formula  space group  system  functional  result
Y3Co2Ga  P4/mmm  on the lattice of Sc3Co2Ga  HSE03  lowest optical phonon frequency at Γ (imaginary shown as negative) 85.94 cm^-1
CdGaSbTe  R3m, No. 160  -  optB88-vdW  bulk modulus B 38 GPa
ZrNiAs  P6₃/mmc, No. 194  -  HSE06  bulk modulus B 167 GPa
TiVZn₄  P4/mmm, No. 123  -  MACE-MPA-0 (machine-learned potential)  formation energy per atom -0.07 eV/atom